rev-vdW-DF2 run on SnTiMoTe6 (Cm) finished: mean distance d_avg of the 3 nearest atoms from the Te site = 2.840 angstrom
PBEsol run on PbTe2O5 (P21/c) finished: mean distance d_avg of the 3 nearest atoms from the Te site = 1.925 angstrom
PBE+D3(BJ) run on TiSnNbTe6 (Cm) finished: mean distance d_avg of the 3 nearest atoms from the Te site = 2.841 angstrom
PBE+D3(BJ) run on InTe (C2/m) finished: mean distance d_avg of the 3 nearest atoms from the Te site = 2.921 angstrom
r2SCAN+D3(BJ) run on Zr3TaTe8 (P2/m) finished: mean distance d_avg of the 3 nearest atoms from the Te site = 2.873 angstrom
rev-vdW-DF2 run on ReMoTe4 (Cm) finished: mean distance d_avg of the 3 nearest atoms from the Te site = 2.747 angstrom
PBE+D3(BJ) run on AsPTe3 (C2/m) finished: mean distance d_avg of the 3 nearest atoms from the Te site = 2.755 angstrom